First-principles data

r²SCAN+rVV10 run on fluorinated monoclinic HfO2(001), with 7.6 bridging F per nm², surface Hf atom (bonded to 4 O and 2 F, and to O of the adsorbate; 1.0 Å below the adsorbate-free surface's top heavy atom) beside intact adsorbed HCOOH, coverage 0.95 per nm² (remark: one of several forms of this termination; the surface is metastable, as it has a lower form) finished: shortest Hf–O bond length = 2.00 Å, longest Hf–O bond length = 2.25 Å, shortest Hf–F bond length = 2.10 Å, longest Hf–F bond length = 2.13 Å, distance from surface Hf to the bonded O atom of the adsorbate = 2.20 Å